Computed values

[r2SCAN+rVV10] Au 3-mer on Si(111) with a complete CH3 termination of one CH3 on every top Si atom, lowest-energy structure found, unreacted with the surface (remark: this method missed its lab check): energy per atom relative to the bulk metal = 2.15 eV, binding energy per atom against free atoms (positive if bound) = 1.66 eV